First-principles data

Experiment gives WS2 (P63/mmc) a band gap of 1.3 eV (approximate).
Task: estimate the revTPSS result for 2H-WS2 [P63/mmc].
Answer: computed max. energy gap near E_F 1.018 eV and computed HOMO-LUMO energy gap ΔE_HL 1.018 eV

In the lab, undoped BaF2 (Fm-3m) shows a band gap of 10.6 eV.
Q: What does HSE06@PBE give for a neutral F vacancy (VF) in cubic barium difluoride [#225] (24-atom cell)?
A: The computed max. energy gap near E_F is 6.660 eV, the computed HOMO-LUMO energy gap ΔE_HL is 0.974 eV and the maximum local spin moment is 0.024 Bohr magnetons.

Q: What does DFT (PBE) give for a substitutional Cd impurity at the Al site (CdAl) in ScAlN2 [#156] (25% Cd)?
A: The computed max. energy gap near E_F is 1.363 eV and the computed HOMO-LUMO energy gap ΔE_HL is 0.000 eV.

Experiment gives undoped RuP4 (h, triclinic, P-1) a band gap of 0.64 eV (powder, 400 to 550 K, thermal gap, twice the resistivity activation energy, resistivity vs temperature).
Task: estimate the HSE06 hybrid DFT result for Co substituting for Ru (site 1 of 2) in β-RuP4 [P-1] (1 in 6) (remark: doubtful).
Answer: computed max. energy gap near E_F 1.162 eV